At the transition-state theory on optB88-vdW//r2SCAN+rVV10 (no better than guessing on published processes) level, the initial uptake of PCl3 with no inhibitor on Ge(100)-(2×1) surface with two H per dimer (one on each atom) versus an amorphous SiO$_2$ surface with 4.1 OH sites per nm² (precursor pressure of 10 Pa) (remark: r2SCAN+rVV10 missed its lab check on sticking probabilities; first steps on ideal surfaces, not a film's selectivity; one patch of a glass that a learned potential made; the limits are for a further step that takes 1 s or no time; the slab has a lower form; this approach missed its lab check on selectivity; uptake on H-terminated Ge may be too low) shows a lower-bound log10 uptake selectivity (rate on H-terminated Ge over rate on SiO$_2$) at 400 °C of -7.1, a lower-bound log10 uptake selectivity (rate on H-terminated Ge over rate on SiO$_2$) at 500 °C of -7.8, a lower-bound log10 uptake selectivity (rate on H-terminated Ge over rate on SiO$_2$) at 600 °C of -8.4, an upper bound of log₁₀ of the uptake rate on hydrogen-terminated germanium relative to SiO$_2$ at 400 °C of 0.7, an upper bound of log₁₀ of the uptake rate on hydrogen-terminated germanium relative to SiO$_2$ at 500 °C of 0.6 and an upper bound of log₁₀ of the uptake rate on hydrogen-terminated germanium relative to SiO$_2$ at 600 °C of 0.6.